Computed values

According to r²SCAN, CrMnP in No. 189 has a formation enthalpy of -0.49 eV atom⁻¹. According to r²SCAN, Sr3Cu2Ga9 in Immm has a formation enthalpy of -0.38 eV atom⁻¹. At the r²SCAN level, YbIrGe3 in No. 107 shows a formation enthalpy of -0.58 eV atom⁻¹. According to r2SCAN+rVV10, RbTlSnCl4 in I4mm has a formation enthalpy of -1.46 eV atom⁻¹. According to r²SCAN, La2Pt4Ga3Sb in P-4m2 has a formation enthalpy of -1.05 eV atom⁻¹. At the r2SCAN+rVV10 level, C30H36Cl4Mn2N6 in No. 2 shows a formation enthalpy of -0.18 eV atom⁻¹. At the r2SCAN+rVV10 level, Na2SnHBr5 in No. 36 shows a formation enthalpy of -1.08 eV atom⁻¹. At the r2SCAN+rVV10 level, NbIBrCl2 in No. 71 shows a formation enthalpy of -1.23 eV atom⁻¹.